lanthanum magnesium titanate (space group P2_1/c) by HSE06 with independent particles, at long wavelengths -> zero-frequency IPA birefringence from the HSE06 band structure 0.025, independent-particle refractive index n(λ → ∞) from the HSE06 band structure 2.07
LiCa3RuO6 (space group R-3c) by HSE06 with independent particles, at long wavelengths -> zero-frequency IPA birefringence from the HSE06 band structure 0.027, independent-particle refractive index n(λ → ∞) from the HSE06 band structure 2.11
AgCd2InSe4 (space group I-42m) by HSE06 with independent particles, at long wavelengths -> zero-frequency IPA birefringence from the HSE06 band structure 0.014, independent-particle refractive index n(λ → ∞) from the HSE06 band structure 2.49
Cu2SiTe2Se (space group Cmc2_1) by HSE06 with independent particles, at long wavelengths -> zero-frequency IPA birefringence from the HSE06 band structure 0.205, independent-particle refractive index n(λ → ∞) from the HSE06 band structure 3.07